First-principles data

1. gaseous SbCl2I, name: dichloroiodoantimony: ωB97M-V//ωB97X-D3(BJ) I 5p share of the orbital emptied by vertical ionization 71 %, Cl 3p share of the orbital emptied by vertical ionization 11 %, Sb 5p share of the orbital emptied by vertical ionization 9 %, Sb 5s share of the orbital emptied by vertical ionization 8 %, root-mean-square radius of the orbital emptied by vertical ionization 2.1 Å
2. substitutional N at the O site in a-InGaZnO with In:Ga:Zn = 2:1:1, at an O site originally bonded to Ga at 1.87 Å, In at 2.05 Å, In at 2.14 Å: r²SCAN (remark: a learned potential made the glass; not checked against measurements, and a related check on crystals missed; a single hole may be bound too weakly; one site in one model) transition level below conduction band (0/-1) 0.15 eV, transition level above valence band (0/-1) 0.89 eV
3. Si₃Ge (P-4m2) doped with boron to 2.5×10²⁰ cm⁻³ (0.694% of the silicon sites), ordered alloy, periodic array of neutral dopants, site beside 4 Si, at the undoped r2SCAN lattice, site symmetry -42m, no spin-orbit coupling: LAK on r²SCAN geometries (remark: not checked against measurements; another form is close in energy, and other methods may prefer it) energy of the conduction valley at 0.33 of the way from Γ to Z relative to the band edge (undoped host) 0.156 eV, change on doping in the energy of the conduction valley at 0.33 of the way from Γ to Z relative to the band edge 0.010 eV
4. Ti5Si3 [P63/mcm], Si on Ti's site paired with one Ti vacancy: PBEsol + transition-state theory with r²SCAN vibrations (remark: the same calculation in r2SCAN missed its lab check on diffusion in compounds; a lower path may exist) log10 of the defect's own diffusion coefficient in cm²/s at 300 °C (in the basal plane) -26.3
5. the gas-phase dissociative electron attachment e⁻ + ReO2F2 → ReOF2 + O⁻: B2GP-PLYP-D3(BJ)//ωB97X-D3(BJ) (remark: not checked against measurements) thermochemical threshold energy at 0 K 4.45 eV
6. thermal ALD of Ni2Si on Ni-terminated δ-Ni2Si(100) (axes b < a < c) from Ni(dmap)2, then SiHCl3, then H2, doses: 10 Pa for 2 s then 100 Pa for 10 s then 100 Pa for 10 s, with 5 s purges, dmap: 1-dimethylamino-2-propoxide: a mean-field microkinetic model on rev-vdW-DF2 (worse than guessing on published processes) (remark: this model missed its lab check; growth from the precursor alone may be false; the model has no sink for the precursor's carbon, so any that stays limits growth; some by-products' volatility is assumed; rests on which adsorbates are assumed to crowd each other; the precursor may go on decomposing, so the real window may end far lower; the film may be impure; a dose's limit may be the assumed depth at some temperatures) lowest temperature of the ALD window (scanned from 50 to 400 °C) 225 °C
7. porous organosilicate glass (SiCOH) with a CH3:Si ratio of 2:3 (Si₂₇C₁₈O₄₅H₅₄ model), reaction Si-CH3 + HF → Si-F + CH4 of one molecule with one Si-CH3 bond, at one 1.84 Å bond picked as typical, with the attacked Si bonded to 3 O and 1 C, and the leaving C to 3 H and 1 Si at angles of 110°, 111° and 112° to the bond, at the transition state: r²SCAN+rVV10 (remark: the glass is a bond-switching model) imaginary wavenumber with the rest of the glass held still 726 cm-1, distance from the attacked Si to the leaving C 2.09 Å, distance from the attacked Si to the molecule's F 1.95 Å, distance from the molecule's F to the transferred H 1.22 Å, distance from the leaving C to the transferred H 1.31 Å
8. tetragonal BaTiO3 [P4mm], Ru on Ba's site: r²SCAN (remark: the perfect host is probably unstable at 0 K) Bader charge of the Ru atom (defect charge +6) 2.14 e, Bader charge of the Ru atom (defect charge +4) 2.12 e, Bader charge of the Ru atom (defect charge +2) 1.78 e, Bader charge of the Ru atom (defect charge +1) 1.46 e, Bader charge of the Ru atom (defect charge 0) 1.14 e, Bader charge of the Ru atom (defect charge -1) 0.81 e
9. Cl at the Σ7 (321)[-111] symmetric tilt grain boundary in fcc Cu, one solute atom per 0.96 nm²: GGA-PBEsol (remark: the same calculation in r2SCAN missed its lab check) segregation energy from a substitutional site in bulk Cu (negative if bound) (most stable site) -0.93 eV
10. Rh(111) (clean surface), C atom (bonded to 3 H and Si; C-Si 1.87 Å; one of 3 alike) of intact adsorbed SiMe4, coverage 1.01 per nm²: PBEsol ΔSCF on r²SCAN+rVV10 geometries (remark: not checked against measurements; the hole is probably overscreened in this small cell; a charge-transfer final state, so the main line may lie higher) core-level C 1s binding-energy shift (relative to C bonded to 3 H and Si in gaseous SiMe4, after adding the adsorbate-free surface's work function) -0.15 eV
11. clean (001) face of TiSi₂ in the C54 structure, O atom (bonded to 2 H, and to Ti of the surface) of intact adsorbed H2O, coverage 0.64 per nm²: r²SCAN ΔSCF on r²SCAN+rVV10 geometries (remark: not checked against measurements; the thin slab distorts; the surface is metastable, as it has a lower form) core-level O 1s binding-energy shift (relative to O bonded to 2 H in gaseous H2O, after adding the adsorbate-free surface's work function) -1.79 eV, initial-state part of the O 1s shift (relative to O bonded to 2 H in gaseous H2O, after adding the adsorbate-free surface's work function) 2.02 eV, final-state (screening) part of the O 1s shift (relative to O bonded to 2 H in gaseous H2O, after adding the adsorbate-free surface's work function) -3.81 eV
12. the gas-phase ion-pair formation e⁻ + RuCpEt(CO)2 → RuCp(CO)2⁻ + C2H5⁺ + e⁻: ωB97M-V//ωB97X-D3(BJ) (remark: not checked against measurements) thermochemical threshold energy at 0 K 8.48 eV